With DFT (PBE), we obtain for tantalum iron boride (Ta3FeB8) [No. 191] a ΔH_f of -0.5 eV atom⁻¹. Calculations on rock-salt lead telluride with GW (G0W0 from PBEsol) yield a computed E_g^dir of 0.973 eV. Experiment gives it a smallest direct gap of 0.32 eV (rocksalt, 300 K). With GFN1-xTB (tight binding), we obtain for rutile titanium dioxide (+5.4% shear strain between [110] and [001]) a lowest optical phonon frequency at Γ (imaginary shown as negative) of -194.0 cm-1. Calculations on hafnium zirconium selenide (Hf2ZrSe6) [No. 164] with PBE+D3(BJ) yield a ΔH_f of -1.3 eV atom⁻¹.